* bare monoclinic HfO2(001), ordered monolayer of the carboxylic acid C12H25NO2 (R-COOH → RCOO* + H*, R = 11-aminoundecyl, H* on a surface anion), 2.53 molecules per nm², 2 per cell: rev-vdW-DF2 (remark: this kind of calculation missed its lab check; such tilts were far too large; includes a rearrangement of the surface) average inclination of the tails to the substrate normal 62.5 degrees
* hydroxylated (0001) slab of wurtzite ZnO (bridging OH: 5.6 nm⁻²), surface Zn atom (bonded to 4 O, and to O of the adsorbate; 1.1 Å below the adsorbate-free surface's top heavy atom; one of 4 alike) beside reacted HCOOH (split into OH (on Zn) and CHO (on O and Zn)), adsorbed at a surface density of 0.92 × 10¹⁴ per cm²: r2SCAN ΔSCF on r2SCAN+rVV10 geometries (remark: the slab has an unscreened polarization field; other products may be lower) ΔBE_final(Zn 2p3/2) vs. substrate peak 0.37 eV
* Si adatom on Rh(110): transition-state theory on PBEsol (remark: the same calculation in r2SCAN+rVV10 missed its lab check on barriers) jump rate per path along the easiest diffusion direction at 25 °C 8.7e+07 s⁻¹, jump rate per path along the easiest diffusion direction at 100 °C 7.1e+08 s⁻¹, jump rate per path along the easiest diffusion direction at 250 °C 7.9e+09 s⁻¹, jump rate per path along the easiest diffusion direction at 400 °C 3e+10 s⁻¹
* amorphous ternary oxide containing gallium and zinc in a mole ratio of 1 to 2, Ga atom (neighbours O at 1.82, 1.83, 1.85 and 1.85 Å; nearest metal Zn at 2.74 Å; 4.88 Å from the defect) at an O vacancy holding one H (charge 0; as H on metal; the missing O was bonded to 2 Ga and 1 Zn; nearest metals Zn at 1.6 Å, Ga at 1.9 Å, Ga at 2.1 Å, Zn at 3.1 Å and Zn at 3.5 Å): LAK on r2SCAN geometries (remark: not checked against measurements; a learned potential made the glass; the isotropic part lacks core polarization; this form is never the stable one in HSE06) Fermi contact term of the ⁶⁹Ga nucleus 49.3 MHz, smallest-magnitude principal value of the ⁶⁹Ga hyperfine tensor 44.9 MHz, intermediate-magnitude principal component of the gallium-69 hyperfine interaction 45.3 MHz, largest-magnitude ⁶⁹Ga A-tensor principal component 57.6 MHz
* amorphous ternary oxide containing indium and gallium in a mole ratio of 1 to 2, O atom (bonded to 2 In and 2 Ga; to 1 In and 2 Ga without the defect; 2.00 Å from the defect) at an O vacancy with one H 3.6 Å away (charge -1; as H on metal; the missing O was bonded to 1 In and 2 Ga; the metals nearest to the vacant site are In at 1.5 Å, Ga at 1.7 Å, In at 2.5 Å, Ga at 3.0 Å and Ga at 3.3 Å): HSE06 on r2SCAN geometries (remark: such values missed their lab check; a learned potential made the glass; metals trap two of the electrons, and in HSE06 such forms are almost never as stable as charge +1) ¹⁷O quadrupole coupling constant (C_Q) -2.95 MHz
* uncoated rutile-phase TiO2(110), ordered monolayer of the carboxylic acid C13H26O2 (R-COOH → RCOO* + H*, R = dodecyl, H* on a surface anion): r2SCAN+rVV10 on rev-vdW-DF2 geometries (remark: this kind of calculation missed its lab check; sensitive to the slab's thickness; at one density or more, not every molecule is bonded to the surface; at one density or more, protons moved, so the layer isn't quite the equation's product) grafting density σ with minimum energy per molecule (σ = 2.61, 3.49 or 5.23) 2.61 molecules/nm²
* S adatom on Re(0001): PBEsol (remark: not checked against measurements) energy of adsorption from the free atom (negative for stable adsorption) -6.294 eV
* outward hopping of O at the Si termination of NbSi2(10-12), O_sub → O_ads at 1.0 atoms nm⁻², minimum-energy sites, subsurface site taken within the first 2.15 Å: BEEF-vdW on rescaled rev-vdW-DF2 geometries (remark: not checked against measurements; the saddle leads to a state with a displaced host atom) overall barrier height excluding zero-point energy 0.08 eV
* clean Si(001)-2×1, band of the symmetric Si-H stretch of SiH2 bonded to Cl and Ge (one mode per cell) at the reacting site after the step SiH3Cl(g) → SiH2Cl* + H* (at neighbouring atoms of two dimers in one row (bare Si and bare Ge)), 2.4 nm² cell: rev-vdW-DF2 (remark: the product may have lower forms) mean bond length ⟨r⟩ of the stretching bonds 1.494 Å
* corundum (aluminium oxide), Mg–Si defect pair (MgAl–SiAl), charge -1, spin 1/2, about C1 symmetry, nucleus: O with 1 Si at 1.73 Å and 3 Al at 1.89 to 2.09 Å, 1.73 Å from the atom with the most spin: HSE06 (remark: this charge is never the stable one; the sign means little, as η is near 1) ¹⁷O quadrupole coupling constant -2.84 MHz, EFG asymmetry parameter η 0.91
* aqueous-phase Si–O bond breaking in the Si(OH)3-OB(OH)2 borosilicate-glass cluster model by HF and HCl, 3 additional explicit water molecules, 1 M preassociated etchant, associative pathway: B3LYP-D4/C-PCM (remark: this method missed its lab check) Gibbs free energy at 25 °C of the upper point relative to the lower point (points taken from the ωB97M-V barrier) 53.4 kJ/mol
* dissociation of adsorbed SiH4 into adsorbed SiH3 and H on Si/Ti-terminated C54 TiSi2(131) (a < b < c setting): rev-vdW-DF2 (remark: not checked against measurements) reaction energy at infinite separation of the adsorbed species -0.57 eV
* otherwise clean GaAs(110) under +1.5% in-plane strain, reaction H* + H* → H2(g) (recombinative desorption) at two bonded surface atoms (Ga-H and As-H), in-plane supercell area 1.39 nm²: transition-state theory on RPBE//r2SCAN+rVV10 (remark: r2SCAN+rVV10 missed its lab check on barriers; a higher saddle may lie on the way) log k (base 10, s⁻¹), 400 °C 3.9, log k (base 10, s⁻¹), 550 °C 5.6, log k (base 10, s⁻¹), 700 °C 6.8
* gas-phase dissociative ionization e⁻ + P(NEtMe)2(OH) → P(NEtMe)(OH) + NEtMe⁺ (rearranged) + 2 e⁻: r2SCAN-D4//ωB97X-D3(BJ) (remark: not checked against measurements) 0 K thermochemical threshold energy 8.08 eV
* single silver atom substituted into the molybdenum lattice 3.0 Å beneath the (100) face: rev-vdW-DF2 signed vertical distance of Ag above the clean slab's top atoms -3.05 Å, Δr(Ag) relative to the lattice site 0.03 Å, distance from the silver atom to its nearest molybdenum neighbor 2.75 Å, QTAIM charge of Ag -0.55 e, maximum displacement of the host atoms 0.18 Å
* amorphous InGaZnO4 slab bearing 6.9 OH per square nanometer of surface, band of the antisymmetric C-H stretch of CH3 bonded to Al (4 modes per cell) at the reacting site after the step O-H* + AlMe3 → O-AlMe2* + CH4, 1.2 nm² per periodic cell: r2SCAN+rVV10 (remark: not checked against measurements; one small patch, and a learned potential made the glass; the product may have lower forms) out-of-plane IR intensity per cell 23 km/mol
* α-quartz GeO2 in P3121, P on Ge's site next to Y on Ge's site, charge +1, spin 1/2, about C1 symmetry, nucleus: Ge with 4 O at 1.74 Å, 3.68 Å from the atom with the most spin: HSE06 (remark: a lower, rearranged state exists; the isotropic part lacks core polarization) ⁷³Ge hyperfine principal value A1 (ordered by increasing magnitude) 0.52 MHz, ⁷³Ge principal hyperfine coupling constant of intermediate magnitude 0.67 MHz, germanium-73 hyperfine interaction along the principal axis of strongest coupling 0.69 MHz
* tetragonal ordered AlSb0.5As0.5 in P-4m2, tetragonal, substitutional Si on the As site (SiAs), chemically ordered alloy: HSE06 (remark: spin-orbit coupling matters here, and is left out; may be too deep; not checked against measurements) (0/−) acceptor level above the valence band 0.19 eV, (0/−) acceptor level below the conduction band 1.15 eV
* unpassivated clean GaAs(110) surface, reaction Ga(CH3)3(g) → Ga(CH3)2* + CH3* (dissociative adsorption; Ga(CH3)2 goes to the Bi atom and CH3 to the Ga atom) at two bonded surface atoms (bare Ga and bare Bi), in-plane supercell area 1.35 nm²: rev-vdW-DF2//r2SCAN+rVV10 (remark: r2SCAN+rVV10 missed its lab check on barriers; a barrierless path may exist) Ea,fwd, largest local-minimum-to-saddle rise 0.21 eV, transition state energy with respect to the isolated reactants -0.21 eV, reverse reaction barrier 0.67 eV, overall kinetic barrier (largest cumulative energy climb between any state and a later one) 0.21 eV
* cubic aluminum arsenide, Si–vacancy defect pair (SiAl–VAs), energetically preferred configuration in each charge state: r2SCAN (remark: the pair may not be bound; not checked against measurements) relaxation volume for q = +2, EF at the VBM -0.5 Å^3, relaxation volume in charge state +2 with the Fermi level at the conduction band minimum -6.8 Å^3, biaxial strain coefficient of the formation energy ((001) plane, tensile strain positive) in charge state +2, Fermi energy at the valence-band maximum 3 meV/%, strain derivative of the defect formation energy for uniaxial stress along [110] (tensile strain positive), charge state +2, EF at the VBM, minimum over defect orientations 0 meV/%, maximum strain derivative of the defect formation energy over orientations, uniaxial tension along [110], charge state +2, Fermi level at the VBM 2 meV/%
* HfZrO4 in Pc, N on O's site, on the O site with 2 Hf + 2 Zr neighbours at a mean 2.19 Å, net spin 1 μB at charge +6 and 0 μB at charge +5: r2SCAN (remark: it has rearranged away from the named sites; one charge is never the lowest (negative U); an unsure charge correction; one charge would lose its carrier to a band; a lower structure may be missing; the host also self-traps holes; such barriers missed their lab check, and real ones can be far lower) ΔEb for hole capture, q = +5 (classical, from potential energy curves along the configuration coordinate) 0.58 eV
* Rh(CH2CHCH2)(CO)2* → Rh(CH2CHCH2)(CO)* + CO* step on a mixed Al/Rh-terminated RhAl(110) slab carrying 2.0 co-adsorbed CH3CH(CH2)CH3 per nm², slab cell with a surface area of 1.01 nm²: harmonic transition-state theory on rev-vdW-DF2 (remark: this method missed its lab check on clean surfaces' barriers; the layer rearranges into a higher form than its reference, and a lower one may exist; may be too fast, as any rise to the separated fragments isn't counted) lg(k_fwd/s⁻¹) at 200 °C 10.0, lg(k_fwd/s⁻¹) at 300 °C 10.7, lg(k_fwd/s⁻¹) at 400 °C 11.1, log10 of the reactive uptake coefficient at 300 °C, excluding site blocking by the layer 0.0
* the aqueous cleavage of the Hf-O bond of Hf(OH)3-OY(OH)2(H2O) (a cluster model of doped or mixed HfO2) by OH⁻, 3 further explicit waters, etchant at 1 mol/L, hydrolysis: ωB97M-V/C-PCM//B3LYP-D4 (remark: this method missed its lab check; includes the metal's uptake of water; the metal may hold too few waters; forms with a further bridge, which can be much lower, were left out) relative Gibbs free energy of the Hf–O cleavage TS at 25 °C (separated reactants = 0) -130.5 kJ/mol, ΔG of the product complex vs. separated reactants (25 °C) -152.1 kJ/mol
* diamond(111), with one H on each top C atom, after replacing 9.1 H per nm² by Cl, reaction H(surface) + 1/2 Cl2(g) → Cl(surface) + 1/2 H2(g), 0.88 nm² slab cell: HSE06//r2SCAN+rVV10 (remark: r2SCAN+rVV10 missed its lab check on metals) mean ΔE_rxn from zero up to this coverage 0.61 eV